{"formula": "MoBr + O channel of gas-phase MoOBr dissociation", "xc": "B2GP-PLYP-D3(BJ)//ωB97X-D3(BJ)", "remark": "not checked against measurements", "bond dissociation energy at 0 K [eV]": 6.34}
{"formula": "cristobalite-like GeSe2", "sg": "I-42d", "case": "Ti substitutional on Ge", "xc": "HSE06", "distance from the Ti atom to its nearest neighbour, Se (charge 0) [Å]": 2.38, "displacement of the Ti atom from the lattice site (charge 0) [Å]": 0.02, "distance from the Ti atom to its nearest neighbour, Se (charge -1) [Å]": 2.44, "displacement of the Ti atom from the lattice site (charge -1) [Å]": 0.01, "distance from the Ti atom to its nearest neighbour, Se (charge -2) [Å]": 2.43, "displacement of the Ti atom from the lattice site (charge -2) [Å]": 0.39}
{"formula": "substitutional N_O defect at the (100) 180° domain wall of Pca2_1 Hf0.5Zr0.5O2", "case": "with the tetragonal pattern reversed and the polar layers in register, cations ordered in planes that alternate along c, charge -1, defect at (0.25, 0.75, 0.25) of the non-polar parent's cell, 3-fold O site, one defect per 51 Å² of wall, wall moving with oxygen crossing the cation plane", "xc": "PBEsol on r2SCAN+rVV10 geometries", "remark": "not checked against measurements", "barrier for the same area of wall without the defect [eV]": 0.116}
{"formula": "gaseous MoCl(OEt)⁻", "case": "anion of: chloro(ethoxo)molybdenum", "xc": "ωB97M-V//ωB97X-D3(BJ)", "ground-state spin multiplicity": 6}
{"formula": "single F atom inserted into amorphous W2N", "case": "in one cell, at the highest saddle of the easiest endless path, with nearby atoms W 2.07, N 2.24, N 2.27, N 2.35, W 2.49 Å away", "xc": "r2SCAN", "remark": "a learned potential made the glass", "Bader charge of F [e]": -0.73, "rough partial volume of F [Å³]": 8.6, "largest displacement of a host atom (one of N) [Å]": 1.10}
{"formula": "Si0.5Ge0.5(100)-(2×1) with one H per dimer atom, after substituting Br for 6.5 H per nm²", "case": "reaction H(surface) + HBr(g) → Br(surface) + H2(g), 1.23 nm² cell", "xc": "HSE06//r2SCAN+rVV10", "remark": "r2SCAN+rVV10 missed its lab check on metals; one random arrangement of the alloy", "mean reaction energy (from zero up to this coverage) [eV]": -0.59, "mean reaction energy (from 4.9 per nm² up to this coverage) [eV]": -0.44}
{"formula": "the gas-phase ion-pair formation e⁻ + HfCpMe → HfCp⁺ + CH3⁻ + e⁻", "xc": "CCSD(T)//ωB97X-D3(BJ)", "remark": "not checked against measurements; a ground state's spin is unsure", "thermochemical threshold energy at 0 K [eV]": 9.06}
{"formula": "Pt_5 cluster adsorbed on Mo(110)", "case": "lowest form found, unreacted with the surface", "xc": "RPBE", "remark": "the same calculation in r2SCAN+rVV10 missed its lab check", "binding energy per atom against isolated adatoms (positive if bound) [eV]": 0.08, "energy to detach one atom as an isolated adatom [eV]": 0.19, "energy per atom relative to the bulk metal [eV]": -0.94, "binding energy per atom against free atoms (positive if bound) [eV]": 5.77, "energy to split into adsorbed clusters of 3 and 2 atoms [eV]": 0.36}
{"formula": "gaseous WO2F⁻", "case": "singlet, anion of: fluorodioxotungsten", "xc": "ωB97X-D3(BJ)", "W-O distance (center to ligand) [Å]": 1.729, "W-F distance [Å]": 1.910, "F-W-O angle [degrees]": 123, "O-W-O angle [degrees]": 114}
{"formula": "W", "sg": "Im-3m", "case": "free-standing 0.67 nm thick (110) film, 3 atomic layers, with 7 F atoms/nm² adsorbed in an ordered layer on the top face", "xc": "r2SCAN", "remark": "not checked against measurements", "adsorption energy per F atom (against ½ F2, negative if bound, without zero-point energy) [eV]": -4.08}
{"formula": "the aqueous cleavage of the Si-H bond of Si(OSiH3)(SiH3)2-H (a cluster model of silicon's native oxide) by water", "case": "3 further explicit waters, in pure water, associative path", "xc": "B3LYP-D4/C-PCM", "remark": "this method missed its lab check", "Gibbs energy rise at 25 °C (between the two points that set ωB97M-V's barrier) [kJ/mol]": 105.8}
{"formula": "the aqueous oxidation of the Si-Si bond of SiH2(OH)-Si(OH)3 (a cluster model of silicon) by HO2⁻", "case": "3 further explicit waters, etchant at 1 mol/L, multistep oxidation", "xc": "r2SCAN-D4/SMD//B3LYP-D4", "remark": "this method missed its lab check", "Gibbs energy of the reactant complex relative to the separated reactants (25 °C) [kJ/mol]": -27.0, "Gibbs energy of the first transition state relative to the separated reactants (Si-O forms and H transfer, 25 °C) [kJ/mol]": -6.9, "Gibbs energy of the intermediate relative to the separated reactants (adduct, 25 °C) [kJ/mol]": -19.3, "Gibbs energy of the second transition state relative to the separated reactants (Si-O forms, Si-Si breaks, O-O breaks and H transfer, 25 °C) [kJ/mol]": -12.8, "Gibbs energy of the product complex relative to the separated reactants (25 °C) [kJ/mol]": -599.7}
{"formula": "gaseous AlS", "case": "name: aluminium monosulfide", "xc": "ωB97M-V without VV10//ωB97X-D3(BJ)", "remark": "not checked against measurements", "mean static electronic polarizability [Å³]": 9.31}
{"formula": "splitting of surface-bound C2H4 into 2 surface-bound CH2 fragments on silicon-terminated NbSi2(10-12)", "xc": "rev-vdW-DF2", "C-C distance in the transition state (breaking bond) [Å]": 2.04, "magnitude of the transition state's imaginary frequency (rigid slab) [cm-1]": 414, "net Bader charge on the adsorbate in the transition state [e]": -1.56, "zero-point correction to the forward barrier [eV]": -0.10}
{"formula": "OH⁻ attack on a Hf(OH)3-OHf(OH)3 cluster representing HfO2 with Hf–O bond rupture in aqueous medium", "case": "no further explicit waters, etchant at 1 mol/L, hydrolysis", "xc": "ωB97M-V/SMD//B3LYP-D4", "remark": "this method missed its lab check; the metal has fewer neighbors than in many solids, so may react far more easily than its film; the metal may hold too few waters; with so few waters the separated reactants lie too high, so the etchant seems too reactive; ωB97M-V's barriers on metals are below measured ones; forms with a further bridge, which can be much lower, were left out", "gas-phase electronic part of the Gibbs energy barrier at 25 °C [kJ/mol]": 112.9, "continuum solvation part of the Gibbs energy barrier at 25 °C [kJ/mol]": -25.7, "zero-point part of the Gibbs energy barrier at 25 °C [kJ/mol]": 5.2, "thermal enthalpy part of the Gibbs energy barrier at 25 °C [kJ/mol]": -6.0, "entropic (-TΔS) part of the Gibbs energy barrier at 25 °C [kJ/mol]": 13.3}
{"formula": "clean Al(111)", "case": "C atom (bonded to 3 H and C; one of 2 alike) of intact adsorbed acetylacetone (enol), coverage 0.91 per nm²", "xc": "r2SCAN on r2SCAN+rVV10 geometries", "remark": "the hole is probably overscreened in this small cell", "Bader charge of C (with the core hole, counting its charge) [e]": -1.15, "adsorbate's gain of Bader electrons with the core hole (which overstates the charge transfer)": 0.39}
{"formula": "a 2-atom Pd cluster on bare tetragonal W2N(001), of the β-Mo2N type", "case": "lowest form found, unreacted with the surface", "xc": "r2SCAN+rVV10", "remark": "this method missed its lab check; rests on an intact structure that is metastable against reacting with the surface; the slab's magnetism may be an artefact; the flat form may be barely stable, or a saddle; the surface is metastable, as it has a lower form", "binding energy per atom against isolated adatoms (positive if bound) [eV]": -0.59, "energy to detach one atom as an isolated adatom [eV]": -1.18, "binding energy per atom against free atoms (positive if bound) [eV]": 4.22}
{"formula": "short-circuited Ru(0001)/Hf0.5Zr0.5O2(111)/Ru(0001) capacitor with a polar Pca2_1 film", "case": "6 cation planes thick, ordered alloy, hcp Ru strained to fit the film, abrupt single-domain model, polarization counted from cubic fluorite, with 1/2 H added for each outermost cation at its top interface", "xc": "TASK on r2SCAN+rVV10 geometries", "remark": "not checked against measurements", "difference between the polarities in the two interfaces' mean electron barrier (polarized up minus down) [eV]": -0.10}
{"formula": "periclase (MgO)", "case": "B in an interstitial position, in the lowest form on its migration path", "xc": "r2SCAN", "remark": "not checked against measurements", "relaxation volume (charge -1, Fermi level at the valence band top) [Å³]": 24.8, "relaxation volume (charge -1, Fermi level at the conduction band bottom) [Å³]": 15.0}
{"formula": "amorphous InGaZnO4 of low density (5.24 g/cm³)", "case": "In atom (bonded to 5 O at 2.05 to 2.20 Å), defect-free, quenched sample 4", "xc": "LAK on r2SCAN geometries", "remark": "such values missed their lab check, which had only other elements; a learned potential made the glass", "quadrupole coupling C_Q of ¹¹⁵In [MHz]": -153}
{"formula": "monoclinic ZrO2", "case": "O monovacancy paired with an Al substitutional on Zr, in its lowest form at each charge", "xc": "HSE06", "remark": "not checked against measurements", "relaxation volume (charge -1, Fermi level at the valence band top) [Å³]": -4.8, "relaxation volume (charge -1, Fermi level at the conduction band bottom) [Å³]": -4.2, "slope of the formation energy with tensile biaxial strain in the (001) plane (charge -1, Fermi level at the valence band top) [meV/%]": 103, "slope of the formation energy with tensile strain under uniaxial stress along [100] (charge -1, Fermi level at the valence band top) [meV/%]": -15}
{"formula": "wz-Zn0.67Mg0.33O with Zr and compensating vacancies on 4.17% and 4.17% of the cation lattice sites, respectively", "case": "stress-free, one quasi-random Zn28Mg16Zr2O48 cell, single domain", "xc": "r2SCAN+rVV10", "remark": "not checked against measurements", "piezoelectric constant e33 [C/m²]": 1.79, "piezoelectric constant e31 [C/m²]": -0.50, "piezoelectric constant e15 [C/m²]": -0.38, "piezoelectric constant e31,f of a clamped film [C/m²]": -2.01}
{"formula": "alpha-Al2O3", "case": "S substitutional on O, net spin 1 μB at charge +3 and 0 μB at charge +2, in a metastable form at charge +2", "xc": "DD-r2SCAN", "remark": "it has rearranged away from the named sites; one charge is never the lowest (negative U); such values missed their lab check", "vertical emission energy if radiative (electron capture at charge +3) [eV]": 4.40, "vertical photoionization energy (electron release from charge +2) [eV]": 9.34, "vertical emission energy if radiative (hole capture at charge +2) [eV]": 0.81, "vertical photoionization energy (hole release from charge +3) [eV]": 5.75}
{"formula": "CH2C(CH2)NC(CH3)NCCH2* decomposition to CH3C(N)NC(CH2)CH2* + CH2C* on an Ni-terminated δ-Ni2Si(100) slab with axes labelled so that b < a < c", "xc": "harmonic transition-state theory on r2SCAN+rVV10//rev-vdW-DF2", "remark": "the same calculation in rev-vdW-DF2 missed its lab check on barriers", "log10 of the forward rate constant in s⁻¹ (200 °C)": 0.0, "log10 of the forward rate constant in s⁻¹ (300 °C)": 2.4, "log10 of the forward rate constant in s⁻¹ (400 °C)": 4.1, "log10 of the backward rate constant in s⁻¹ (300 °C, per site at unit coverages)": 0.1}